Simulation summary

Within HSE, ordered BeSe0.25S0.75 [P63mc, hexagonal] is found to have a magnetic moment of 0.00 μB/atom.

Within HSE06+D3, Na2HfCl6 [R-3, rhombohedral] is found to have a calculated band gap of 5.48 eV.